Computed values

formula, space group, case, functional, calculated band gap [eV]
Hf₄RhPd, Cmmm, "(100) face, 9.2 Å thick", HISS, 0.00
TaSiC₂, Cm, "(010) face, 6.5 Å thick", PBEsol, 0.00